Calculated properties

## SiH2SiH2 dissociation (SiH2SiH2* → 2 SiH2*) on the Si termination of PtSi(011) (b < a < c setting)
rev-vdW-DF2 results
Si-Si distance in the transition state (breaking bond): 3.57 Å
magnitude of the transition state's imaginary frequency (rigid slab): 99 cm-1
net Bader charge on the adsorbate in the transition state: 0.71 e
zero-point correction to the forward barrier: -0.02 eV

## reaction Si3H8* → SiH3SiH2* + SiH3* on Si-terminated C54-TiSi2(111) precovered with 10.3 Cl per nm², 1.36 nm² cell
rev-vdW-DF2 results
remark: the layer has a lower arrangement that the search missed; the saddle has no imaginary mode on a rigid slab; the surface itself rearranges; counts from the reactant's rearranged layer; the top may be too high, as its layer is in a higher form than the reactant's; may include a further rebuilding of the surface
Si-Si distance in the transition state (breaking bond): 2.80 Å
net Bader charge on the adsorbate in the transition state: 0.29 e
zero-point correction to the forward barrier: 0.03 eV

## the reaction SiH3SiH2SiH2* → SiH2SiH2* + SiH3* on Si-terminated TaSi2(10-12)
rev-vdW-DF2 results
Si-Si distance in the transition state (breaking bond): 2.67 Å
magnitude of the transition state's imaginary frequency (rigid slab): 69 cm-1
net Bader charge on the adsorbate in the transition state: -0.86 e
zero-point correction to the forward barrier: -0.03 eV

## SiCl2SiCl3* dissociation into SiCl3* + SiCl2* on the silicon-terminated (210) surface of TiSi (b < c < a setting)
rev-vdW-DF2 results
remark: an earlier saddle may be higher
Si-Si distance in the transition state (breaking bond): 3.47 Å
magnitude of the transition state's imaginary frequency (rigid slab): 16 cm-1
net Bader charge on the adsorbate in the transition state: -1.32 e
zero-point correction to the forward barrier: -0.03 eV

## reaction Si2* → 2 Si* on Si-terminated NiSi2(111)
rev-vdW-DF2 results
Si-Si distance in the transition state (breaking bond): 2.91 Å
magnitude of the transition state's imaginary frequency (rigid slab): 54 cm-1
net Bader charge on the adsorbate in the transition state: 0.40 e
zero-point correction to the forward barrier: -0.01 eV

## reaction Si2* → 2 Si* on Si-terminated CoSi2(111)
rev-vdW-DF2 results
Si-Si distance in the transition state (breaking bond): 2.98 Å
magnitude of the transition state's imaginary frequency (rigid slab): 84 cm-1
net Bader charge on the adsorbate in the transition state: 0.43 e
zero-point correction to the forward barrier: -0.02 eV

## reaction Si2H6* → 2 SiH3* on Si-terminated hexagonal MoSi2(10-11)
rev-vdW-DF2 results
remark: the saddle is mainly another motion than the bond's breaking
Si-Si distance in the transition state (breaking bond): 2.36 Å
magnitude of the transition state's imaginary frequency (rigid slab): 248 cm-1
net Bader charge on the adsorbate in the transition state: -0.39 e
zero-point correction to the forward barrier: -0.06 eV

## scission of chemisorbed SiH3SiH2SiH2 into adsorbed SiH3SiH2 and adsorbed SiH2 on CsCl-type RuSi(110) with Ru/Si termination
rev-vdW-DF2 results
remark: the barrier may be too low, as DFT didn't follow the whole path
Si-Si distance in the transition state (breaking bond): 3.94 Å
magnitude of the transition state's imaginary frequency (rigid slab): 56 cm-1
net Bader charge on the adsorbate in the transition state: 0.64 e
zero-point correction to the forward barrier: -0.04 eV

## dissociation of adsorbed SiH3SiH into adsorbed SiH3 and SiH on the Si-terminated Mo5Si3(110) surface
rev-vdW-DF2 results
remark: the saddle is mainly another motion than the bond's breaking
Si-Si distance in the transition state (breaking bond): 3.08 Å
magnitude of the transition state's imaginary frequency (rigid slab): 238 cm-1
net Bader charge on the adsorbate in the transition state: -0.26 e
zero-point correction to the forward barrier: -0.04 eV